DFT results

## zirconia (ZrO2) in Pca2_1, polar orthorhombic structure, axes b < c < a, in tension along [100], other stresses relaxed
r²SCAN results
lateral strain ε_lat parallel to [010] at 1% axial extension: -0.3 %
lateral strain ε_lat parallel to [010] at 2.5% axial extension: -0.7 %
lateral strain ε_lat parallel to [010] at 3.8% axial extension: -0.9 %
lateral strain ε_lat parallel to [010] at 4.4% axial extension: -1.0 %
lateral strain ε_lat parallel to [010] at 5% axial extension: -1.0 %
lateral strain ε_lat parallel to [010] at 5.3% axial extension: -1.0 %

## nickel trialuminide (NiAl3) in Pnma, cementite-type structure, axes c < a < b, in tension along [100], other stresses relaxed
r²SCAN results
lateral strain ε_lat parallel to [010] at 15% axial extension: -2.8 %

## W in Im-3m, ordered alloy with Os on 1 of 16 W sites, neutral W15Os cell of symmetry Pm-3m, in tension along [100], other stresses relaxed
r²SCAN results
transverse strain ε⊥ orthogonal to [010] and the load under an applied tensile strain of 1%: -0.3 %
transverse strain ε⊥ orthogonal to [010] and the load under an applied tensile strain of 2.5%: -0.7 %
transverse strain ε⊥ orthogonal to [010] and the load under an applied tensile strain of 5%: -1.4 %
transverse strain ε⊥ orthogonal to [010] and the load under an applied tensile strain of 7.5%: -2.1 %
transverse strain ε⊥ orthogonal to [010] and the load under an applied tensile strain of 10%: -2.9 %
transverse strain ε⊥ orthogonal to [010] and the load under an applied tensile strain of 12.5%: -3.7 %

## tungsten carbide (WC) in P-6m2, WC-type structure, under a constant hydrostatic pressure of 4 GPa, in tension along [2-1-10], other stresses relaxed, stress and strain counted from the hydrostatic state
r²SCAN results
transverse strain ε⊥ orthogonal to [0001] and the load under an applied tensile strain of 30%: -12.6 %

## InP in F-43m, ordered alloy with Al on 1 of 8 In sites, neutral In7AlP8 cell of symmetry F-43m, in tension along [111], other stresses relaxed
r²SCAN results
transverse strain ε⊥ orthogonal to [1-10] and the load under an applied tensile strain of 1%: -0.2 %
transverse strain ε⊥ orthogonal to [1-10] and the load under an applied tensile strain of 2.5%: -0.5 %
transverse strain ε⊥ orthogonal to [1-10] and the load under an applied tensile strain of 5%: -1.0 %
transverse strain ε⊥ orthogonal to [1-10] and the load under an applied tensile strain of 7.5%: -1.4 %
transverse strain ε⊥ orthogonal to [1-10] and the load under an applied tensile strain of 10%: -1.7 %
transverse strain ε⊥ orthogonal to [1-10] and the load under an applied tensile strain of 12.5%: -1.9 %

## Ni2Al3 in P-3m1, D513 structure, in tension along [2-1-10], other stresses relaxed
r²SCAN results
remark: past the first instability in r2SCAN
lateral strain ε_lat parallel to [01-10] at 17.5% axial extension: -2.9 %
lateral strain ε_lat parallel to [01-10] at 20% axial extension: -3.2 %
lateral strain ε_lat parallel to [01-10] at 22.5% axial extension: -3.5 %
lateral strain ε_lat parallel to [01-10] at 25% axial extension: -3.7 %
lateral strain ε_lat parallel to [01-10] at 27.5% axial extension: -3.9 %

## GeTe in R3m, polar rhombohedral structure, in tension along [2-1-10], other stresses relaxed
r²SCAN results
remark: past the first instability in r2SCAN
lateral strain ε_lat parallel to [01-10] at 5% axial extension: -1.2 %
lateral strain ε_lat parallel to [01-10] at 7.5% axial extension: -1.8 %
lateral strain ε_lat parallel to [01-10] at 10% axial extension: -2.5 %
lateral strain ε_lat parallel to [01-10] at 12.5% axial extension: -3.3 %
lateral strain ε_lat parallel to [01-10] at 15% axial extension: -4.5 %
lateral strain ε_lat parallel to [01-10] at 17.5% axial extension: -6.1 %

## ruthenium (Ru) in Fm-3m, under a constant hydrostatic tension of 2 GPa, in tension along [111], other stresses relaxed, stress and strain counted from the hydrostatic state
r²SCAN results
remark: past the first instability in r2SCAN
lateral strain ε_lat parallel to [1-10] at 20% axial extension: -2.6 %
lateral strain ε_lat parallel to [1-10] at 22.5% axial extension: -2.9 %

## beryllium oxide (BeO) in P6_3mc, wurtzite structure, in tension along [10-10], other stresses relaxed
r²SCAN results
transverse strain ε⊥ orthogonal to [-12-10] and the load under an applied tensile strain of 13.2%: -2.0 %
transverse strain ε⊥ orthogonal to [-12-10] and the load under an applied tensile strain of 14.1%: -2.0 %
transverse strain ε⊥ orthogonal to [-12-10] and the load under an applied tensile strain of 14.6%: -1.9 %
transverse strain ε⊥ orthogonal to [-12-10] and the load under an applied tensile strain of 14.8%: -1.9 %
transverse strain ε⊥ orthogonal to [-12-10] and the load under an applied tensile strain of 15%: -1.8 %

## iron monoaluminide (FeAl) in Pm-3m, in tension along [111], other stresses relaxed
r²SCAN results
remark: a lower, probably false magnetic state was set aside; run without spin, though a magnetic state lies lower at the highest stress; past the first instability in r2SCAN
transverse strain ε⊥ orthogonal to [1-10] and the load under an applied tensile strain of 32.5%: -6.1 %

## gallium arsenide (GaAs) in F-43m, ordered alloy with antimony at a site fraction x = 1/8 on the arsenic sublattice, neutral Ga8As7Sb cell of symmetry F-43m, in tension along [111], other stresses relaxed
r²SCAN results
lateral strain ε_lat parallel to [1-10] at 15% axial extension: -1.4 %
lateral strain ε_lat parallel to [1-10] at 16.2% axial extension: -1.4 %
lateral strain ε_lat parallel to [1-10] at 17.5% axial extension: -1.4 %